Computed values

AlN/InAlN (In content 31.25%) heterostructure on a (0001) GaN substrate by HSE06 with spin–orbit coupling (remark: this method failed a lab check: barrier for holes) => barrier height for holes going from AlN to In0.3125Al0.6875N -0.271 eV
TiCoPdSn in #119 by r2SCAN with spin–orbit coupling => magnetocrystalline anisotropy energy per unit volume 0.24 MJ/m³, magnetic anisotropy energy (MAE) 0.092 meV per magnetic atom, μ₀H_K 2.6 T, dimensionless magnetic hardness (κ) 2.40, upper limit of the energy product 10 kJ/m³